| Formula | Case | Functional | Effective coordination number of Nd | Average bond length of Nd [Å] | Effective coordination number of Hf | Average bond length of Hf [Å] | Effective coordination number of O | Average bond length of O [Å] |
|---|---|---|---|---|---|---|---|---|
| Pca2₁ HfO2 with 6.25% Nd on cation sites, compensated by vacancies on 1.56% of O sites | stress-free, one quasi-random Hf30Nd2O63 cell | r2SCAN+rVV10 | 6.5 | 2.344 | 6.6 | 2.129 | 3.3 | 2.134 |